| Compound | Case | Method | Result |
|---|---|---|---|
| orthorhombic GeS | - | rVV10 | Voigt–Reuss–Hill shear modulus 18.97 GPa; VRH-averaged elastic modulus E 47.14 GPa; νH 0.242 |
| GeBi2Te4 | 2D sheet, under an in-plane biaxial strain of +1% | PET-OMat-S (machine-learned potential) | strain energy 1.268 meV atom⁻¹; average in-plane stress (tensile positive) 0.831 N/m |